[r2SCAN meta-GGA] Aurivillius-phase SrBi2Ta2O9 (Cmc21), Zn on Bi's site: distance from the Zn atom to its nearest neighbour, O (charge +3) = 1.92 Å, displacement of the Zn atom from the lattice site (charge +3) = 1.42 Å, distance from the Zn atom to its nearest neighbour, O (charge +2) = 1.93 Å, displacement of the Zn atom from the lattice site (charge +2) = 0.60 Å, distance from the Zn atom to its nearest neighbour, O (charge -1) = 1.94 Å, displacement of the Zn atom from the lattice site (charge -1) = 0.96 Å